Within HSE06, substitutional Fe on the Ti site in rutile O₂Ti (charge -2, spin 2, about D2h symmetry, nucleus: Fe with 6 O at 2.04 to 2.10 Å, part of the defect and with the most spin) (remark: transition-metal guests' couplings missed their lab check; the orbital term is left out, and may be large) is found to have an isotropic ⁵⁷Fe hyperfine coupling a of -22.1 MHz and an axial ⁵⁷Fe hyperfine coupling b (A∥ = a + 2b) of 5.25 MHz.
Within r2SCAN on HSE06 geometries, a Ga vacancy next to substitutional Fe on the Ga site in gallium nitride GaN (charge -3, spin 5/2, about C1 symmetry, nucleus: Fe with 4 N at 1.83 to 2.03 Å, part of the defect and with the most spin) (remark: transition-metal guests' couplings missed their lab check; the orbital term is left out, and may be large) is found to have an isotropic ⁵⁷Fe hyperfine coupling a of -8.38 MHz and an axial ⁵⁷Fe hyperfine coupling b (A∥ = a + 2b) of 0.51 MHz.
Substitutional Fe on the Al site in alpha-Al₂O₃ (R-3c, #167) (charge -1, spin 2, about C1 symmetry, nucleus: Fe with 6 O at 1.95 to 2.16 Å, part of the defect and with the most spin) was studied in r2SCAN on HSE06 geometries (remark: transition-metal guests' couplings missed their lab check; the orbital term is left out, and may be large), where its isotropic ⁵⁷Fe hyperfine coupling a equals -16.9 MHz and its axial ⁵⁷Fe hyperfine coupling b (A∥ = a + 2b) equals 5.44 MHz.